First-principles data

rhombohedral nickel vanadium fluoride (NiVF₆) (space group R3̄)
functional: r2SCAN+U
stabilisation energy of spiral magnetic order with respect to the lowest-energy collinear order: 0.0 meV per magnetic atom
relative reduction in the energy cost of a spin twist due to competing magnetic couplings: 90 %
deviation from collinearity of the nearest mutually rotated spins in the spin spiral: 0.00 degrees
turn angle per unit length of the magnetic spiral: 0 ° per nm

orthorhombic barium manganese oxide (Ba₈Mn₈O₂₃) (space group Amm2)
functional: r2SCAN+U
stabilisation energy of spiral magnetic order with respect to the lowest-energy collinear order: 0.0 meV per magnetic atom
relative reduction in the energy cost of a spin twist due to competing magnetic couplings: 15 %
deviation from collinearity of the nearest mutually rotated spins in the spin spiral: 0.00 degrees
turn angle per unit length of the magnetic spiral: 0 ° per nm

monoclinic Fe-Ir compound Fe₃Ir₂ (space group C2/m)
functional: DFT (r2SCAN)
stabilisation energy of spiral magnetic order with respect to the lowest-energy collinear order: 0.0 meV per magnetic atom
relative reduction in the energy cost of a spin twist due to competing magnetic couplings: 25 %
deviation from collinearity of the nearest mutually rotated spins in the spin spiral: 0.00 degrees
turn angle per unit length of the magnetic spiral: 0 ° per nm

rhombohedral Fe-Ir compound Fe₂Ir₃ (space group R3̄m)
functional: DFT (r2SCAN)
stabilisation energy of spiral magnetic order with respect to the lowest-energy collinear order: 0.0 meV per magnetic atom
deviation from collinearity of the nearest mutually rotated spins in the spin spiral: 0.00 degrees
turn angle per unit length of the magnetic spiral: 0 ° per nm